S-decorated V_O near the interface between amorphous Al2O3 and the (-201) face of β-Ga2O3, 1.1 Å into the amorphous Al2O3 from interface 1 / HSE06 (remark: one site in one model; a metastable level; the passivant doesn't stay bonded at the defect; includes a wider rearrangement of the stack; its depth differs with its charge; this method missed its lab check) / (+6/+5) defect level above E_V of β-Ga2O3 2.74 eV